{"formula": "gaseous Ru(allyl)Br(CO)⁺", "case": "doublet, cation of: (allyl)bromo(carbonyl)ruthenium", "xc": "ωB97X-D3(BJ)", "zero-point energy [eV]": 2.226}
{"formula": "a-InGaZnO (In:Ga:Zn = 3:1:2)", "case": "O atom (of a hydroxyl; neighbours Zn at 1.94 Å (which has 4 O), Zn at 2.11 Å (4 O), In at 2.30 Å (6 O); H at 0.975 Å; 0.98 Å from the defect) at interstitial H (charge +1; as a hydroxyl; nearest metals Zn at 2.3 Å, Zn at 2.5 Å, Zn at 2.5 Å, In at 2.6 Å and In at 2.7 Å)", "xc": "r2SCAN ΔSCF", "remark": "a learned potential made the glass; without the cell's charged background, about 0.2 eV higher per unit of positive charge", "core-level O 1s binding-energy shift (relative to its element's mean in the defect-free film) [eV]": 1.96}